amorphous Si36N22C28H54 (SiCN:H, [H] = 39 at.%), reaction Si-N + HBr → Si-Br + H-N of one molecule with one Si-N bond, single site picked for low TS energy, d(Si–N) = 1.76 Å, attacked Si coordination 1 H + 1 N + 2 C, leaving N coordination 3 Si, ∠Si–N–Si = 112° and 128° from that bond; PBE0-D3(BJ) on r2SCAN+rVV10 geometries (remark: not checked against measurements; the glass is a bond-switching model; the molecule is no longer intact at the start); energy of the pre-reaction complex relative to the gas-phase molecule and the bare glass -0.66 eV